First-principles data

formula  space group  system  method  tensile surface stress averaged over directions [N/m]
Pt<sub>2</sub>Fe (001)  Cmcm  outermost layer Pt2Fe, subsurface Pt2Fe  r2SCAN  2.3
GaCoFe<sub>2</sub> (110)  F-43m  outermost layer GaCoFe2, subsurface GaCoFe2  r2SCAN  2.2
ScPdZn  Cmcm  (010) surface, ending in half a plane of Zn over Pd  r2SCAN  0.7
HfSiS (001)  P4/nmm  outermost layer S, subsurface Hf  r2SCAN  3.4
GdIr2  Fd-3m  (100) surface, ending in half a plane of Ir over Gd  r2SCAN  2.4
InPtEr (10-10)  P-62m  outermost layer Er, subsurface Pt  r2SCAN  1.1
CuCaSrSi<sub>3</sub> (111)  Fmmm  outermost layer CuSi, subsurface SrCa  r2SCAN  0.1
stannite-type CoCu<sub>2</sub>SiS<sub>4</sub> (001)  -  outermost layer a half layer of Cu, subsurface 2 S  r2SCAN  -0.4
L12 PtNi<sub>3</sub> (111)  -  outermost layer PtNi3, subsurface PtNi3  r2SCAN  2.2
TbPdGa2  Cmcm  (110) surface, ending in Tb over Pd  r2SCAN  1.1
CdHg<sub>2</sub>MgTe<sub>4</sub> (001)  I-42m  outermost layer a half layer of Hg, subsurface 2 Te  r2SCAN+rVV10  0.2
NiMn2O6  P-31m  (0001) surface, ending in half a plane of Ni over 3 O  r2SCAN  -1.1
Hg<sub>4</sub>TeSe<sub>2</sub>S (101)  I-42m  outermost layer a half layer of Te, subsurface Hg  r2SCAN+rVV10  0.4
Hf<sub>2</sub>YN<sub>3</sub> (10-12)  P-3m1  outermost layer Hf2YN3, subsurface Hf2YN3  r2SCAN  3.5
V<sub>2</sub>Ta<sub>2</sub>C<sub>3</sub> (001)  C2/m  outermost layer V, subsurface C  r2SCAN  1.9
PuOF (plutonium oxyfluoride)  P4/nmm  (100) facet, outermost layer PuOF, subsurface PuOF  r2SCAN  0.7